## LaPt2Ni3 in P6/mmm
r2SCAN results
incompressibility: 159 GPa

## Mg2Zn6S5Se3 in P3m1, Al substituting for Zn (site 3 of 6), 1 in 18
r2SCAN results
computed widest band gap in the vicinity of the Fermi level: 1.995 eV
computed E_gap (HOMO-LUMO): 0.000 eV

## Mg2Cd3AgCu2 in C222, no. 21
r2SCAN results
V/N: 17.3 Å3/atom

## BaO6Cl2 in Fdd2, no. 43
SevenNet-0 (machine-learned potential) results
formation energy from the elements: -0.86 eV atom⁻¹
observed: BaO6Cl2 (phase not stated): formation enthalpy -181.7 kcal/mol (298 K)

## Rb2Co2NiS4(1 1 0) surface in Fmmm, no. 69, film thickness 7.3 Å
PBEsol results
net magnetic moment μ: 0.37 μ_B/atom

## ordered Hf0.6Ti0.4C(0 1 0) surface in Immm, no. 71, film thickness 9.0 Å
PBEsol results
E_vac − E_F: 4.24 eV

## Y2Fe2CSi2 in C2/m, no. 12, neutral point defect V_Fe, 28-site supercell
HSE06 results
average DOS within approximately ±0.4 eV of the Fermi level: 0.316 states/eV per atom

## Ti2BiSb in P21, no. 4
MS2 results
remark: doubtful: it includes the strain energy of another functional's geometry
mixing enthalpy with respect to P213 TiBi and P213 TiSb: 7.253 meV per atom

## chromium aluminum carbide(11-20) surface in R3m, no. 160, film thickness 5.6 Å
HISS results
net magnetic moment μ: 1.25 μ_B/atom

## BaFeRhP2(1 0 0) surface in I-4m2, no. 119, film thickness 7.7 Å
HSE06 results
average DOS within approximately ±0.2 eV of the Fermi level: 0.349 states/eV per atom
spin polarization near the Fermi level: 49.43 %
maximum spin magnetic moment on a single atom: 2.711 Bohr magnetons

## Sc2Fe3Al in P63/mmc, no. 194
PET-OMat-S (machine-learned potential) results
lowest zone-center optical phonon frequency (negative if imaginary): 116.3 cm^-1

## HfAs in R3m, no. 160, point defect Ta_Hf (site 2 of 2), 1 of 14 replaced
HSE06 results
substitutional energy: 1.66 eV

## La3Ir7Pt2 in C2/m, no. 12, point defect Hf_La (16-fold site), 1 of 9 replaced
r2SCAN results
average DOS within approximately ±0.4 eV of the Fermi level: 0.724 states/eV per atom

## Au2Ag7InSn2 in Amm2, no. 38, neutral point defect V_Sn (next to 6 Ag, 2 In and 4 Sn), 36 atoms per supercell, pure elements as reference
rVV10 results
remark: doubtful: it includes the strain energy of another functional's geometry
energy of formation: -1.16 eV

## ScInSe2(11-20) surface in R3m, no. 160, film thickness 9.6 Å
LDA results
electron affinity (EA): 4.13 eV

## Rb2TcCl2I4(1 1 0) surface in C2/m, no. 12, film thickness 6.1 Å
r2SCAN results
average DOS within approximately ±0.2 eV of the Fermi level: 1.585 states/eV per atom